Computed values

formula & space group & functional & static refractive index n(0) & electronic dielectric constant & real refractive index (589 nm) & optical anisotropy Δn in the long-wavelength limit & optical birefringence at 589 nm & optical absorption edge at 1 μm⁻¹ (direct transitions only) [eV] \\
\hline
CsAcMo2O7 & P4/mmm & r²SCAN+U shifted to the HSE06 gap & 2.21 & 4.88 & 2.35 & 0.040 & 0.025 & 2.33 \\